Simulation summary

crystal  space group  system  functional  energy of formation [eV]
tetragonal FeSi<sub>2</sub>  No. 123  neutral vacant Fe site, μ_Fe at the Fe-rich limit  r²SCAN  0.66
rhombohedral YbOCl  No. 166  neutral vacant Cl site, μ_Cl at the Cl-rich limit  r2SCAN+rVV10  2.16